Computed values

Within LAK ΔSCF on r2SCAN geometries, a Zn atom (neighbours O at 1.94, 2.04 and 2.10 Å; H at 1.66 Å; nearest metal Ga at 3.00 Å; 1.59 Å from the defect) at an O vacancy holding one H (charge -1; as H on metal; the missing O was bonded to 2 In and 2 Zn; nearest metals Zn at 1.6 Å, Zn at 2.2 Å, In at 2.3 Å, In at 2.6 Å and Zn at 3.1 Å) in glassy InGaZnO4 (remark: not checked against measurements; a learned potential made the glass; it may ionize in a larger cell; metals trap two of the electrons, and in HSE06 such forms are almost never as stable as charge +1; includes a lasting rearrangement of the glass; without the cell's charged background, about 0.2 eV higher per unit of positive charge) is found to have a XPS chemical shift ΔEb of the Zn 2p level relative to its mean in the defect-free film of 0.53 eV.